At the DFT (r2SCAN) level, interstitial H atom in the vicinity of the a-La<sub>2</sub>O<sub>3</sub>/a-HfO<sub>2</sub> interface (on the a-La<sub>2</sub>O<sub>3</sub> side, 1.2 Å from interface 1, bonds: 1 O at charge +1, 3 La at charge -1) (remark: one site in one model; a metastable level in HSE06; includes a wider rearrangement of the stack; the H stays a proton, with its electrons on the stack's own atoms; not converged with the cell's size; the same calculation in HSE06 missed its lab check) shows a (+1/0) charge transition level above the a-La<sub>2</sub>O<sub>3</sub> VBM of 3.33 eV and a (0/-1) charge transition level above the a-La<sub>2</sub>O<sub>3</sub> VBM of 1.21 eV. According to DFT (r2SCAN), missing O atom with S added, near the boundary of amorphous La<sub>2</sub>O<sub>3</sub> on amorphous SiO<sub>2</sub> (at a depth of 1.8 Å in amorphous La<sub>2</sub>O<sub>3</sub> from interface 1) (remark: one site in one model; a metastable level in HSE06; the glass itself may hold the carrier; the passivant doesn't stay bonded at the defect; the defect moves or rebonds away from this site; includes a wider rearrangement of the stack; an unsure charge correction; its depth differs with its charge; the same calculation in HSE06 missed its lab check) has a (+6/+5) charge transition level above the a-La<sub>2</sub>O<sub>3</sub> VBM of 2.94 eV.